{"formula": "dried amorphous SiO2, with strained, exposed Si and 1.4 free OH per nm²", "case": "reaction [C6H5N]H* + Hf(NMe2)4 → [C6H5N]Hf(NMe2)3* + HNMe2 (Hf(NMe2)4 = tetrakis(dimethylamido)hafnium) at a full inhibitor layer of aniline (bound by aniline → C6H6N* + H*; 1.4 per nm²), 1.45 nm² cell, gas at 10 Pa", "xc": "transition-state theory on r2SCAN+rVV10", "remark": "not checked against measurements; a higher saddle may lie on the way; an unconfirmed saddle; one patch of a glass that a learned potential made; the slab has a lower form; with estimated vibrations", "log10(k/s⁻¹) from the adsorbed state at 250 °C": -1.9}
{"formula": "bare Ru(0001)", "case": "TaCl5 adsorbed on a full inhibitor layer of butanethiol (bound by BuSH → C4H9S* + ½ H2; 5.7 per nm²), 1.57 nm² cell", "xc": "transition-state theory on r2SCAN+rVV10", "remark": "not checked against measurements; with estimated vibrations", "Arrhenius parameter E_a of molecular desorption at 400 °C [eV]": 0.52, "log10 k_des (k_des in s⁻¹) for desorption of the intact molecule at 250 °C": 11.6, "log10 k_des (k_des in s⁻¹) for desorption of the intact molecule at 400 °C": 12.8}
{"formula": "clean Cu(111)", "case": "bis(ethylcyclopentadienyl)ruthenium adsorbed on a full inhibitor layer of imidazole (bound by imidazole → C3H3N2* + ½ H2; 6.1 per nm²), less one molecule per cell,, in-plane cell area 1.48 nm²", "xc": "transition-state theory on rev-vdW-DF2//r2SCAN+rVV10", "remark": "not checked against measurements; with estimated vibrations", "log10 k_des (k_des in s⁻¹) for desorption of the intact molecule at 150 °C": 12.3}
{"formula": "hydroxylated monoclinic HfO2(-111), with 2.3 terminal OH and 2.3 bridging OH per nm²", "case": "reaction Ru(EtCp)2 → Ru(EtCp)* + EtCp* (Ru(EtCp)2 = bis(ethylcyclopentadienyl)ruthenium), 1.31 nm² cell", "xc": "ωB97M-V//r2SCAN+rVV10", "remark": "not checked against measurements", "ΔE_rxn (separated reactants → adsorbed products, surface annealed) [eV]": 0.72}
{"formula": "clean W(110)", "case": "MoOCl4 adsorbed on a full inhibitor layer of butanethiol (bound by BuSH → C4H9S* + ½ H2; 6.1 per nm²), less one molecule per cell,, A = 1.48 nm², P = 10 Pa", "xc": "transition-state theory on optB88-vdW//r2SCAN+rVV10", "remark": "not checked against measurements; the reference layer relaxed to a lower form; with estimated vibrations", "log10 θ_eq of the intact molecule at 400 °C, neglecting reactions": 0.0}
{"formula": "bare (100) face of TiN", "case": "reaction Mo(CO)6 → Mo(CO)5* + CO* at a full inhibitor layer of 1-hexyne (bound by BuCCH → C6H9* + ½ H2; 5.6 per nm²), A = 1.78 nm², P = 10 Pa", "xc": "transition-state theory on rev-vdW-DF2//r2SCAN+rVV10", "remark": "not checked against measurements; from a constrained structure, not a true saddle; the inhibitors move aside, over an unknown barrier; with estimated vibrations", "base-10 logarithm of the reactive sticking coefficient, 250 °C": -44.8}